DFT (r2SCAN) gives orthorhombic hexavanadium tridecaoxide (Fmmm, #69) a shear modulus G of 69 GPa and an elastic modulus of 184 GPa.
hybrid DFT (HSE06) gives Na2TeO4 (Pbcn) a theoretical smallest direct band-gap energy E_g,dir of 3.89 eV and a theoretical band gap including spin-orbit coupling of 3.90 eV.
DFT (r2SCAN) predicts that the (102) surface of La2PdCu5 (P21/m) has a surface energy σ of 1.2 J m⁻².
derived from HSE06, and from the study of self-trapping (r2SCAN, with the carrier's self-interaction removed), with any spin-orbit correction predicts that orthorhombic CdGeLi2O4 (Pmn21, #31) has a theoretical conduction band minimum relative to the small hole polaron level, with any spin-orbit correction to E_g of 2.07 eV.
r2SCAN+rVV10 gives a neutral Cl monovacancy (VCl) in vacancy-ordered double perovskite rubidium hexachlorozirconate (Cl-rich) an E_f of 4.2 eV.
r2SCAN+rVV10 predicts that tetragonal MnSeTe4Zn4 (I-4, #82) has an atomic volume of 27 Å³/atom.
r2SCANh gives Ga3AlNb12O36 (Cm) a formation energy per atom of -2.7 eV/atom.
DFT (r2SCAN) predicts that the (201) facet of triclinic O24RuSr8Zr7 (P-1, #2) has a surface energy σ of 1.3 J m⁻².
hybrid DFT (HSE06) predicts that pyroxene CaCoGe2O6 has a theoretical band gap E_g of 3.3 eV.
DFT (r2SCAN) predicts that monoclinic MgNd2O6Zr (P21/c, #14) has a formation energy per atom of -3.6 eV/atom.
r2SCAN+rVV10 predicts that the (10-12) facet of hexagonal GeN2Sc3 (P63/mmc, #194) has a surface energy σ of 2.0 J m⁻².
DFT (r2SCAN) predicts that tetragonal ordered Rb0.25Na0.75Li3SiO4 (I4/m, #87) has a shear modulus G of 42 GPa and an elastic modulus of 107 GPa.
r2SCAN, against HSE06's band edges predicts that an O monovacancy (VO) in triclinic bismuth niobate (P-1, #2) has a thermal ionisation energy of the V_O donor to the conduction band of 1.03 eV and a deepest defect level measured from the nearest band edge of 1.03 eV.
DFT (r2SCAN) predicts that the (011) facet of orthorhombic AlBaLaO4 (P212121, #19) has a surface energy σ of 1.1 J m⁻².
DFT (r2SCAN) gives orthorhombic BiCsHg2 (Pnma, #62) an atomic volume of 45 Å³/atom.
hybrid DFT (HSE06) gives monoclinic Cu2HgSSe3Si (Cm, #8) a theoretical smallest direct band-gap energy E_g,dir of 1.14 eV, a theoretical band gap including spin-orbit coupling of 1.10 eV, a theoretical density of 5.91 g/cc and a signed distance to the hull of all other phases (positive above) of 9 meV/atom.